MgZnO₂ (space group P3m1), +3% strain applied along the [11-20] axis
functional: DFT-r2SCAN
strain energy E_s: 4.207 meV per atom
uniaxial tensile stress (negative in compression): 3.735 GPa

Mg2TlSbN4 (space group Pmn21), on the lattice of Mg2InSbN4
functional: DFT-HSE06
average nearest-neighbour interatomic distance: 2.027 angstrom
average of the 4 shortest interatomic distances from the Tl site: 2.222 angstrom

IrPtRh4Ni2Al8 (space group Imm2), -4.5% uniaxial strain along [001], other dimensions held
functional: DFT-r2SCAN
average nearest-neighbour interatomic distance: 2.484 angstrom
minimum first-shell coordination distance d_min of Ir: 2.467 angstrom
longest Ir–X distance (X = first-shell neighbor): 2.927 angstrom

Ge5SSe3Te (space group I4mm)
functional: mBEEF
computed lowest direct bandgap: 0.579 eV